DFT results

Calculations on Sn4 cluster on Rh(111) (lowest flat-lying form) with PBEsol yield a smallest Sn-Sn separation within the cluster of 3.12 Å, a nearest-neighbor distance to a surface Rh atom of 2.59 Å, an overall charge state of the cluster from Bader charge analysis of 1.72 e, a net Hirshfeld spin moment of the cluster of 0.0 μB and an energy to detach the cluster from the support with its shape held frozen (positive if bound) of 12.74 eV.